Simulation summary

We ran ωB97M-V//ωB97X-D3(BJ) on the reactant complex of the gas-phase reaction MoO2Br2 + Si(OH)(OSiH3)3 → MoO2(OSi(OSiH3)3)Br + HBr (singlet; second reactant: a molecular model of a lone silanol; surface modeled: silica) (remark: not checked against measurements) and found that its ΔH_298 with respect to the isolated reactants is -47.4 kJ/mol.
When an intermediate of the gas-phase ligand exchange Ni(CH2CHCH2)Cp + Al(CH3)2Cl → NiCpCl + Al(CH2CHCH2)(CH3)2 (singlet, with both the reactant and the product bonds) is calculated with PW6B95-D3(BJ)//ωB97X-D3(BJ) (remark: not checked against measurements; spin-contaminated), the ΔH_298 with respect to the isolated reactants is -36.6 kJ/mol.
When the post-reaction complex of the ligand exchange MoO2Br2 + AlH3 → MoH(O)2Br + AlH2Br in the gas phase (singlet state) is calculated with PBE0-D3(BJ)//ωB97X-D3(BJ) (remark: not checked against measurements), the ΔH_298 with respect to the isolated reactants is -149.8 kJ/mol.
When the pre-reactive complex in the gas-phase reaction of AlF3 with CH3CH(CH3)OH forming Al(CH3CH(CH3)O)F2 and HF (singlet state) is calculated with r2SCAN-D4//ωB97X-D3(BJ) (remark: not checked against measurements), the ΔH_298 with respect to the isolated reactants is -156.7 kJ/mol.
When the reactant complex of the gas-phase oxidative addition Rh(C2H4)Cp + CH3OH → RhH(C2H4)(CH3O)Cp (singlet state) is calculated with ωB97M-V//ωB97X-D3(BJ) (remark: not checked against measurements), the ΔH_298 with respect to the isolated reactants is -70.6 kJ/mol.
We ran r2SCAN-D4//ωB97X-D3(BJ) on an intermediate of the gas-phase ligand exchange RhCl(CO)2 + Al(C2H5)3 → Rh(C2H5)(CO)2 + Al(C2H5)2Cl (singlet, with both the old and the new bonds) (remark: not checked against measurements) and found that its ΔH_298 with respect to the isolated reactants is -179.5 kJ/mol.
When the reactant complex (RC) for the ligand-exchange reaction Rh(CH2CHCH2)3 + Al(C2H5)3 → Rh(CH2CHCH2)2(C2H5) + Al(CH2CHCH2)(C2H5)2 in the gas phase (singlet state) is calculated with PBE0-D3(BJ)//ωB97X-D3(BJ) (remark: not checked against measurements), the ΔH_298 with respect to the isolated reactants is -29.8 kJ/mol.
We ran r2SCAN-D4//ωB97X-D3(BJ) on an intermediate of the gas-phase ligand exchange Ir(acac)(CO)2 + SiH2I2 → IrI(CO)2 + SiH2IOC(CH3)(CHC(CH3)(O)) (singlet, with both the old and the new bonds; acac: acetylacetonate) (remark: not checked against measurements) and found that its ΔH_298 with respect to the isolated reactants is 69.7 kJ/mol.